First-principles data

O12Sr3Ta2V2 (P4/mmm) by r²SCAN+U -> maximum on-site magnetic moment 0.85 Bohr magnetons, saturation magnetic polarisation Js 0.10 T, abs(P(EF)) 100 %, magnetic energy difference ΔE = E_other − EFM (lowest-energy other order) 23 meV per magnetic atom